DFT results

Sb<sub>2</sub>STe<sub>2</sub> (R3m), at 1.5 GPa / PBE+D3(BJ) (remark: without LO-TO splitting) / highest zone-center phonon frequency: 214 cm-1